formula, space group, method, result
Co₄Mg₉Y₁₁, Cmmm, DFT (r2SCAN), shortest Mg–Co distance 2.85 Å; shortest Y–Co distance 2.86 Å; shortest Y–Mg distance 3.18 Å
SnRh₄La₂P₃, P-4m2, DFT (r2SCAN), shortest Rh–P distance 2.33 Å; shortest Rh–Sn distance 2.59 Å; shortest La–Rh distance 3.16 Å
Mo₆ThRb₈O₂₄, C2/c, DFT (r2SCAN), shortest Mo–O distance 1.74 Å; shortest Th–O distance 2.32 Å; shortest Rb–O distance 2.75 Å
Ta₄HfB₆, Cmmm, DFT (r2SCAN), nearest-neighbour B–B distance 1.84 Å; shortest Ta–B distance 2.38 Å; shortest Hf–B distance 2.47 Å
PtLa₄AsTe₂, P2/m, r²SCAN+rVV10, shortest La–Pt distance 2.95 Å; shortest La–As distance 3.03 Å; shortest La–Te distance 3.25 Å
Cr₂CaAs₂, I4/mmm, DFT (r2SCAN), shortest Cr–As distance 2.51 Å; shortest Ca–As distance 3.22 Å
AlCoFeGe, P4mm, DFT (r2SCAN), shortest Fe–Ge distance 2.42 Å; shortest Co–Ge distance 2.45 Å; shortest Fe–Al distance 2.49 Å
C₂₈H₁₈N₄O₈Zn₂, P-1, r²SCAN+rVV10, shortest H–C distance 1.07 Å; shortest C–O distance 1.24 Å; shortest N–C distance 1.32 Å; nearest-neighbour C–C distance 1.36 Å; shortest Zn–O distance 1.92 Å
Sn₃IrMg, C2/m, DFT (r2SCAN), shortest Ir–Sn distance 2.65 Å; shortest Mg–Ir distance 2.66 Å
CaLaSn, I4/mmm, DFT (r2SCAN), shortest La–Sn distance 3.31 Å; shortest Ca–Sn distance 3.38 Å
GaIn₃, Fm-3m, DFT (r2SCAN), shortest In–Ga distance 3.17 Å; nearest-neighbour In–In distance 3.17 Å
Sc₃CeRb₄Te₈, R-3m, r²SCAN+rVV10, shortest Sc–Te distance 2.98 Å; shortest Ce–Te distance 3.15 Å; shortest Rb–Te distance 3.50 Å
C14H10CdO6, P2/c, r²SCAN+rVV10, shortest H–O distance 0.98 Å; shortest H–C distance 1.08 Å; shortest C–O distance 1.26 Å; nearest-neighbour C–C distance 1.38 Å; shortest Cd–O distance 2.23 Å
SrRaN₄, C2, DFT (r2SCAN), nearest-neighbour N–N distance 1.24 Å; shortest Sr–N distance 2.52 Å; shortest Ra–N distance 2.73 Å
Cu₃TiP₄O₁₆, Pm, DFT (r2SCAN), shortest P–O distance 1.51 Å; shortest Cu–O distance 1.83 Å; shortest Ti–O distance 1.86 Å
In₄Cu₃Ba₈N₅, Immm, r²SCAN+rVV10, shortest Cu–N distance 1.86 Å; shortest Ba–N distance 2.63 Å; nearest-neighbour In–In distance 3.07 Å
Al₂Ni₄Sc₃, C2/m, DFT (r2SCAN), shortest Ni–Al distance 2.39 Å; nearest-neighbour Ni–Ni distance 2.43 Å; shortest Sc–Ni distance 2.56 Å
NbHg₂F₆, P-31m, r²SCAN+rVV10, shortest Nb–F distance 1.91 Å; nearest-neighbour Hg–Hg distance 2.83 Å
Na₃Rb₂IO₆, C2/m, DFT (r2SCAN), shortest I–O distance 1.88 Å; shortest Na–O distance 2.36 Å; shortest Rb–O distance 2.71 Å
Sm2Cu2In, P4/mbm, DFT (r2SCAN), nearest-neighbour Cu–Cu distance 2.55 Å; shortest Sm–Cu distance 2.92 Å; shortest Cu–In distance 3.04 Å
ScCu₄S₄, I-42m, DFT (r2SCAN), shortest Cu–S distance 2.27 Å; shortest Sc–S distance 2.40 Å
TlAgMoO5, C2/c, DFT (r2SCAN), shortest Mo–O distance 1.75 Å; shortest Tl–O distance 2.04 Å; shortest Ag–O distance 2.21 Å
A-site-ordered perovskite Mn₄Cu₃YbO₁₂, -, r²SCAN+U, shortest Mn–O distance 1.92 Å; shortest Cu–O distance 1.96 Å; shortest Yb–O distance 2.52 Å
HgBiN, P-1, r²SCAN+rVV10, nearest-neighbour N–N distance 1.10 Å; shortest Bi–Hg distance 2.95 Å; nearest-neighbour Hg–Hg distance 3.02 Å
FeZr₆Se₂, Pnnm, DFT (r2SCAN), shortest Zr–Fe distance 2.64 Å; shortest Zr–Se distance 2.74 Å
Cd₂Ce, P6/mmm, DFT (r2SCAN), nearest-neighbour Cd–Cd distance 2.95 Å; nearest-neighbour Ce–Ce distance 3.39 Å
EuSb₂O₄Cl, P4/mmm, DFT (r2SCAN), shortest Sb–O distance 2.16 Å; shortest Eu–O distance 2.39 Å; shortest Sb–Cl distance 3.32 Å
Pt₄NiLa₂As₃, P-4m2, DFT (r2SCAN), shortest Pt–As distance 2.47 Å; shortest Ni–Pt distance 2.48 Å; shortest La–Ni distance 3.29 Å
YBe₂B₅O₁₁, Pna2₁, DFT (r2SCAN), shortest B–O distance 1.34 Å; shortest Be–O distance 1.59 Å; shortest Y–O distance 2.28 Å
Sr2Rh2CuGe3, Amm2, DFT (r2SCAN), shortest Cu–Ge distance 2.40 Å; shortest Rh–Ge distance 2.47 Å; shortest Sr–Ge distance 3.17 Å; shortest Sr–Cu distance 3.23 Å
Al₃AgTa₂, P6₃/mmc, DFT (r2SCAN), nearest-neighbour Al–Al distance 2.50 Å; shortest Ag–Al distance 2.56 Å; nearest-neighbour Ta–Ta distance 2.92 Å
C₃₀H₂₄CuN₆O₁₀S₂, P-1, r²SCAN+rVV10, shortest N–H distance 1.01 Å; shortest H–C distance 1.08 Å; shortest N–O distance 1.23 Å; shortest C–O distance 1.24 Å; shortest N–C distance 1.32 Å; nearest-neighbour C–C distance 1.39 Å